| Crystal | Space group | Case | Method | Remark | Electronic DOS in a window of about ±0.2 eV centered on the Fermi energy [states/eV per atom] |
|---|---|---|---|---|---|
| Ca2PtPd | Fm-3m | (110) surface, 7.3 Å film | r2SCAN | doubtful | 0.288 |